Computed values

| formula | space group | theory | result |
|---|---|---|---|
| CuAlZrS4 | Imma | HSE06 + spin-orbit coupling | σ/τ at zero doping and T = 600 K 0.0011 ×10¹⁸ per Ω m s; σ/τ at zero doping and T = 900 K 0.034 ×10¹⁸ per Ω m s |
| AgCuZrTe3 | C2/m | HSE06 + spin-orbit coupling | σ/τ in the direction of maximum conductivity at zero doping and T = 300 K 0.00014 ×10¹⁸ per Ω m s; σ/τ in the direction of maximum conductivity at zero doping and T = 600 K 0.071 ×10¹⁸ per Ω m s; σ/τ in the direction of maximum conductivity at zero doping and T = 900 K 0.68 ×10¹⁸ per Ω m s; second-largest eigenvalue of the σ/τ tensor at zero doping and 300 K 3.2e-05 ×10¹⁸ per Ω m s; second-largest eigenvalue of the σ/τ tensor at zero doping and 600 K 0.016 ×10¹⁸ per Ω m s; second-largest eigenvalue of the σ/τ tensor at zero doping and 900 K 0.16 ×10¹⁸ per Ω m s |